Computed values

compound & symmetry & system & theory & remark & result \\
\hline
cubic TiC & Fm-3m & bound P–vacancy pair, with the vacancy on the Ti site,, P (4 C neighbours), off-lattice host C, energy incl. vacancy formation, P delivered from PH3 with H2 released, μ_Ti = pure Ti & PBEsol on rescaled r2SCAN geometries & not checked against measurements & solution energy without ZPE correction 4.58 eV; energy of solution corrected for zero-point vibrations using r2SCAN frequencies 4.44 eV \\
amorphous InGaZnO4 slab bearing 6.9 OH per square nanometer of surface & - & band of the Si-H stretch of SiH2 bonded to N and O (the lower in wavenumber of 2 such; one mode per cell) at the reacting site before the step O-SiH2(NEt2)* + H2O → O-SiH2(OH)* + HNEt2 (earlier: SiH2(NEt2)2 binds at O-H and loses NEt2 as HNEt2), cell area 1.2 nm² & r2SCAN+rVV10 & one small patch, and a learned potential made the glass & average length of the stretching bonds 1.497 Å; longitudinal Cartesian force constant between the bonded atoms 14.5 eV/Å² \\